Calculated properties

Task: estimate the r2SCAN meta-GGA result for Sc$_{2}$MgPt [P4/mmm, no. 123].
Answer: optical dielectric constant (real part, 633 nm) -5.0 and Im(ε) at 633 nm 13

Task: estimate the r2SCAN meta-GGA result for Sr2RhPd3As4 [P-4m2].
Answer: average QTAIM charge of Sr 1.43 e, average QTAIM charge of Rh -0.35 e, average QTAIM charge of Pd -0.40 e and average QTAIM charge of As -0.32 e

Q: What does r2SCAN meta-GGA give for Ba3Ca2 [Cmcm]?
A: The bulk modulus B$_{0}$ is 11 GPa.

Q: What does r2SCAN+U give for Ba2NdCu2NbO8 [P4/mmm]?
A: The E$_{f}$ is -2.66 eV/atom.

Q: What does r2SCAN meta-GGA give for Pt$_{2}$B [Pnma, no. 62]?
A: The mean Pt Bader volume is 17.4 Å^3 and the mean B Bader volume is 5.5 Å^3.

Task: estimate the r2SCAN meta-GGA result for MoRh$_{4}$Pt$_{3}$ [I4/mmm, no. 139].
Answer: bulk modulus B$_{0}$ 277 GPa

Task: estimate the r2SCAN meta-GGA result for La$_{2}$PtCu [P2$_{1}$/m, no. 11].
Answer: optical absorption per unit volume of a small spherical particle in water between 400 and 700 nm 23 μm²/μm³ and optical absorption per unit volume of a small spherical particle in water between 700 and 1350 nm 6.6 μm²/μm³

Task: estimate the r2SCAN meta-GGA result for ThCr2Si2-type BaRu$_{2}$As$_{2}$ [I4/mmm, no. 139].
Answer: CIELAB lightness 71, a* 3, b* value -1 and CIELAB chroma C* 3

Q: What does r2SCAN meta-GGA give for Rh$_{4}$IrPt$_{3}$ [C2/m, no. 12]?
A: The 4d orbital population per Rh atom (occupied states) is 8.2, the centre of gravity of the occupied Rh 4d states with respect to the Fermi energy is -2.98 eV, the 5d orbital population per Ir atom (occupied states) is 7.8, the centre of gravity of the occupied Ir 5d states with respect to the Fermi energy is -3.67 eV, the 5d orbital population per Pt atom (occupied states) is 8.8 and the centre of gravity of the occupied Pt 5d states with respect to the Fermi energy is -3.98 eV.

Task: estimate the r2SCAN meta-GGA result for MgGa4 [Imma].
Answer: calculated band gap 0.00 eV

Q: What does r2SCAN meta-GGA give for NiCuZn [C2/c]?
A: The closest Ni–Zn contact distance is 2.49 angstrom and the closest Cu–Zn contact distance is 2.50 angstrom.

Q: What does r2SCAN meta-GGA give for SrMgSi$_{2}$ [Pnma, no. 62]?
A: The shear modulus is 45.1 GPa, the Young's modulus is 107 GPa, the Poisson's ratio is 0.19, the volumetric mass density is 3.07 g/cm^3, the K is 56.7 GPa and the universal anisotropy is 0.04.

Q: What does r2SCAN meta-GGA give for PdCu$_{2}$Zn$_{6}$ [P$\bar{6}$2m, no. 189]?
A: The shear modulus is 30.6 GPa, the Young's modulus is 84.9 GPa, the Poisson's ratio is 0.38, the volumetric mass density is 8.57 g/cm^3, the K is 122 GPa and the universal anisotropy is 2.4.

Q: What does r2SCAN+rVV10 give for ordered Rb$_{0.5}$K$_{0.25}$Na$_{0.25}$Br [P2/m, no. 10]?
A: The electron DOS effective mass is 0.37 m₀, the effective density of states for electrons at T = 300 K is 5.7e+18 cm⁻³, the energy distance from the lowest conduction band to the next is 1.22 eV, the effective mass of holes is 3.2 m₀, the density-of-states mass m$_{d}$* for holes is 5.0 m₀ and the hole effective density of states (Nv) at 300 K is 2.8e+20 cm⁻³.

Task: estimate the r2SCAN+U result for AgNi$_{2}$CoF$_{8}$ [Cmmm, no. 65].
Answer: bulk/shear modulus ratio 4.01, v$_{l}$ 5.47 km/s, transverse speed of sound 2.37 km/s, Debye velocity 2.68 km/s, Debye temperature θ$_{D}$ 347 K and minimum lattice thermal conductivity κ$_{min}$ 1.1 W/(m K)

Q: What does r2SCAN meta-GGA give for MgFe$_{2}$Al$_{9}$ [P6/mmm, no. 191]?
A: The average volume per atom is 16.0 Å³ per atom.